DFT results

Formula  Space group  Method  Volume [Å³/atom]
TaCN3  Cmc21  r2SCAN+rVV10  10.6
Fe3Mo2O9  P21  r2SCAN+U  12.1
Ti6IrCu  C2/m, No. 12  r2SCAN  15.8
CrHfO5  R-3m, No. 166  r2SCAN+rVV10  14.7